{"formula": "Hf₅ZrRu₆", "sg": "Cmmm, orthorhombic", "case": "neutral Hf vacancy (VHf) (site 1 of 3), calculated in a cell of 36 atoms", "xc": "DFT (r2SCAN)", "density of states within about 0.4 eV of the Fermi level [states/eV per atom]": 0.269}
{"formula": "VPt₁₂Pd₃", "sg": "P4/mmm, tetragonal", "case": "Au substitutional on Pt (Au_Pt) (site 3 of 5), 8.33% Au-doped", "xc": "r2SCAN+SOC", "density of states within about 0.4 eV of the Fermi level [states/eV per atom]": 1.193}